[PBEsol] polar Pca2₁ orthorhombic HfO2, (111) film at -1% biaxial strain (remark: not checked against measurements): cell length a = 5.205 Å, b lattice parameter = 4.999 Å, c = 5.025 Å
[LDA] perovskite-type SrTiO3 in which hafnium replaces 1 of the titanium atoms in 4 formula units, (001) film at -3% biaxial strain, space group P4, pseudocubic axes a ≤ b (remark: not checked against measurements; for one orientation of the dopants): a-axis length = 3.786 Å, b-axis lattice constant = 3.786 Å, lattice constant c = 4.030 Å, volume per formula unit = 57.76 Å3, ⟨B–X–B⟩ angle (B = octahedral cation, X = bridging anion) = 165.3 °
[r²SCAN+rVV10] perovskite-structured LaScO3, (001) film at 0% biaxial strain, space group Pnma, pseudocubic axes a ≤ b (remark: not checked against measurements): a-axis length = 4.041 Å, b-axis lattice constant = 4.041 Å, lattice constant c = 4.044 Å, volume per formula unit = 66.04 Å3, ⟨B–X–B⟩ angle (B = octahedral cation, X = bridging anion) = 148.7 °, largest deviation of α, β or γ from 90° = 1.1 °
[PBEsol] wz-AlN:Mg,Ti with 4.17% Mg and 4.17% Ti as percentages of all cation sites, stress-free, one quasi-random Al44Mg2Ti2N48 cell (remark: not checked against measurements): cell length a = 3.133 Å, c = 4.989 Å
[r²SCAN+rVV10] wz-Al0.67Sc0.33N:Ca,Si with 4.17% Ca and 4.17% Si as percentages of all cation sites, stress-free, one quasi-random Al28Sc16Si2Ca2N48 cell (remark: not checked against measurements): cell length a = 3.278 Å, c = 5.033 Å
[r²SCAN+rVV10] wz-AlN:Zn,Sn with 4.17% Zn and 4.17% Sn as percentages of all cation sites, stress-free, one quasi-random Al44Zn2Sn2N48 cell (remark: not checked against measurements): cell length a = 3.125 Å, c = 5.014 Å
[r²SCAN+rVV10] AlN with 8.33% cation-site Gd doping in the layered-hexagonal (h-BN-type) phase, layers held planar, clamped to the wurtzite phase's (0001) plane at -3% biaxial strain, one quasi-random Al44Gd4N48 cell (remark: not checked against measurements): cell length a = 3.074 Å, c = 5.351 Å
[PBEsol] Zr-doped rutile TiO2 (2 Zr replacing Ti in 8 formula units), one quasi-random cell, stress-free, space group P1, the ideal rutile cell's axes a ≤ b (remark: not checked against measurements): a-axis length = 4.670 Å, b-axis lattice constant = 4.672 Å, lattice constant c = 3.017 Å, volume per formula unit = 32.92 Å3, largest deviation of α, β or γ from 90° = 0.1 °
[LDA] wz-AlN:Zn,Si with 12.5% Zn and 12.5% Si as percentages of all cation sites, stress-free, one quasi-random Al36Zn6Si6N48 cell (remark: not checked against measurements): cell length a = 3.082 Å, c = 4.964 Å
[r²SCAN+rVV10] 180° domain wall parallel to (11-20) in Al0.833Sc0.167N (wurtzite, P6_3mc), the armchair inversion boundary, one random arrangement of 240 sites: a-axis length of the single-domain crystal = 3.180 Å, single-domain lattice parameter c = 5.001 Å
[LDA] La- and Ta-codoped o-ZrO2 (Pca2₁), La at 6.25% and Ta at 6.25% of the cation sublattice, (001) film at -2% biaxial strain, one quasi-random Zr28La2Ta2O64 cell (remark: not checked against measurements): cell length a = 5.125 Å, b lattice parameter = 4.951 Å, c = 5.144 Å
[PBEsol] Al,F-codoped polar orthorhombic ZrO2 (Pca2₁) with Al on 3.12% of cation sites and F on 1.56% of anion sites, stress-free, one quasi-random Zr31AlO63F cell (remark: not checked against measurements): cell length a = 5.261 Å, b lattice parameter = 5.040 Å, c = 5.068 Å
[LDA] anatase TiO2:Al (2 Al replacing Ti, 1 O vacancy, 8-formula-unit cell), lowest arrangement found, (001) film at +2% biaxial strain, space group P-1, the ideal anatase cell's axes a ≤ b (remark: not checked against measurements): a-axis length = 3.460 Å, b-axis lattice constant = 3.649 Å, lattice constant c = 10.095 Å, volume per formula unit = 31.12 Å3, largest deviation of α, β or γ from 90° = 12.0 °
[LDA] layered hexagonal (held flat) ZnO with Mg on 16.7% of the cation sites, clamped to the wurtzite phase's (0001) plane at +1% biaxial strain, one quasi-random Zn40Mg8O48 cell (remark: not checked against measurements): cell length a = 3.227 Å, c = 4.668 Å
[LDA] polar orthorhombic (Pca21) HfO2 with Sc on 12.5% of the cation sites and compensating vacancies on 3.12% of the O sites, (111) film at +2% biaxial strain, one quasi-random Hf28Sc4O62 cell (remark: not checked against measurements): cell length a = 5.191 Å, b lattice parameter = 5.018 Å, c = 5.046 Å
[r²SCAN+rVV10] Sr-Zr codoped zincblende GaN with 16.7% and 16.7% of the cations replaced, respectively, stress-free, one quasi-random Ga32Sr8Zr8N48 cell (remark: not checked against measurements): cell length a = 4.736 Å